Calculated properties

Ba2AlTaO6 [P4/mmm] by r2SCAN+D3(BJ)-ATM → B0 177 GPa
TiTaAl2 [P4/mmm, tetragonal] by SCAN (remark: doubtful: it includes the strain energy of another functional's geometry) → ΔHf -0.36 eV per atom
HfCrN2 [P-6m2, hexagonal], in the HfTiN2 lattice by SevenNet-l3i5 (machine-learned potential) (remark: without LO-TO splitting) → highest-frequency Γ mode without LO–TO splitting 635 1/cm
BaSrZr2O6 [Amm2, orthorhombic] by GGA-PBE → average volume per atom 14.8 Å^3/atom
AlBN2 [P-4m2], +2.4% shear strain between [100] and [001] by r2SCAN meta-GGA → calculated band gap 3.61 eV
YScGaN3 [Imm2] by GGA-PBEsol → average volume per atom 11.8 Å^3/atom
MoSSe [P-3m1] by GW (G₀W₀@PBE) (remark: doubtful) → calculated direct band gap 2.173 eV
CdMnS2 [I-42d, tetragonal] by GGA-PBE → ΔHf -0.65 eV per atom
rhombohedral Bi [R-3m], +4.5% shear strain between [0001] and [11-20] by r2SCAN meta-GGA → strain energy Es 2.642 meV per atom, shearing stress (τ) 0.498 GPa
Nb2TiVO8 [C2/m, monoclinic], sheared by +3% between the [010] and [001] axes by GGA-PBEsol → magnetic moment per atom 0.20 μB/atom
Ge2SiN4 [P21/m, monoclinic], +2.4% equibiaxial strain in (001), other strain components zero by DFT-LDA → calculated band gap 2.55 eV
anti-K2NiF4-type Ca4P2O, (110) biaxial strain, ε = +2.25% by rev-vdW-DF2 → conduction-band effective mass 0.28 m0